compound	space group	case	theory	EPC constant λ (r2SCAN, SOC-corrected where applicable)
MgTi$_{4}$N$_{5}$	I4/m, No. 87	spin-orbit: if heavy	linear response in r2SCAN	0.47
LiMg6B2	P3m1	spin-orbit: if heavy	linear response in r2SCAN	0.32
Y$_{2}$Tc$_{3}$Rh	P6$_{3}$/mmc, No. 194	spin-orbit: if heavy	linear response in r2SCAN	0.50
Rb3KBa2Cu2	P3m1	spin-orbit: if heavy	linear response in r2SCAN	0.20
Ti$_{2}$RuRh	Fm-3m, No. 225	spin-orbit: if heavy	linear response in r2SCAN	0.75
TiV4C4	C2/m	spin-orbit: if heavy	linear response in r2SCAN	0.30
Ti$_{3}$Nb$_{3}$Ga$_{2}$	R32, No. 155	spin-orbit: if heavy	linear response in r2SCAN	1.73
TiNb4Al	P4/mmm	spin-orbit: if heavy	linear response in r2SCAN	0.91
LiAgGe	P6$_{3}$/mmc, No. 194	spin-orbit: if heavy	linear response in r2SCAN	0.86
PdGa$_{2}$	Fm-3m, No. 225	spin-orbit: if heavy	linear response in r2SCAN	0.83
Ti$_{6}$Ru$_{6}$AsP$_{5}$	P-62m, No. 189	spin-orbit: if heavy	linear response in r2SCAN	2.10
Sc$_{3}$GaO	Pm-3m, No. 221	spin-orbit: if heavy	linear response in r2SCAN	0.38
Sc$_{3}$TiN$_{3}$	Cm, No. 8	spin-orbit: if heavy	linear response in r2SCAN	0.42
La3Pd4	R-3	spin-orbit: if heavy	linear response in r2SCAN	0.50
Sr$_{2}$La	P4/nmm, No. 129	spin-orbit: if heavy	linear response in r2SCAN	0.51
BaCu	P6$_{3}$/mmc, No. 194	spin-orbit: if heavy	linear response in r2SCAN	0.18
CoNi4Zn2Si8	I4/mmm	spin-orbit: if heavy	linear response in r2SCAN	0.40
TiNb$_{4}$BeZn$_{2}$	I4/mcm, No. 140	spin-orbit: if heavy	linear response in r2SCAN	0.68
La$_{2}$ZnO$_{2}$	I4/mmm, No. 139	-	linear response in r2SCAN	0.74
Sc$_{3}$BN	R-3m, No. 166	spin-orbit: if heavy	linear response in r2SCAN	0.36
ScNb$_{2}$MoC$_{3}$H	R3m, No. 160	spin-orbit: if heavy	linear response in r2SCAN	0.86
Ti$_{3}$VN$_{3}$	Cm, No. 8	spin-orbit: if heavy	linear response in r2SCAN	0.40
AsS$_{2}$	P-3m1, No. 164	spin-orbit: if heavy	linear response in r2SCAN	0.83
Y6Al2O	Fm-3m	spin-orbit: if heavy	linear response in r2SCAN	0.56